Calculated properties

We ran r²SCAN+rVV10 on a substrate-free HfO2 film 10 cation layers thick, cut parallel to the (100) plane of the tetragonal P42/nmc crystal (hkl relative to a 3.6 Å × 3.6 Å × 5.2 Å cell, unpassivated) (remark: not checked against measurements; it may have no barrier to the lower form; only metastable; the k-mesh can miss a band edge) and found that its electron affinity from the bulk CBM, averaged over both surfaces is 2.02 eV.
When a freestanding anatase (I41/amd) TiO2 (112) slab with 6 cation layers (double-sided NH3 adsorption, 1 per side per 29 Å² cell) is calculated with r²SCAN+rVV10 (remark: not checked against measurements; sensitive to the arrangement of H; the k-mesh can miss a band edge), the electron affinity from the bulk CBM, averaged over both surfaces is 3.73 eV.
We ran one-shot HSE06 on r²SCAN+rVV10 orbitals and geometries on a free-standing (111) film of 4 cation layers cut from cubic P-43m ZrO2 (bare, held to its symmetry) (remark: not checked against measurements; keeps its phase only while its symmetry is held; the k-mesh can miss a band edge) and found that its EA (bulk band edge, higher-vacuum-level surface) is 2.51 eV and its depth of the bulk conduction band minimum below vacuum on the lower-vacuum-level side is 2.45 eV.
We ran HSE06 on r²SCAN+rVV10 geometries on a slab model of the orthorhombic Pca21 Hf0.5Zr0.5O2 (010) surface (free-standing, 6 cation layers) (polar axis c, Hf and Zr in alternate planes, with 1 × (3 O replaced by 2 N) on each face per 27 Å² cell) (remark: not checked against measurements; the k-mesh can miss a band edge) and found that its EA (bulk band edge, higher-vacuum-level surface) is 2.42 eV and its depth of the bulk conduction band minimum below vacuum on the lower-vacuum-level side is 0.93 eV.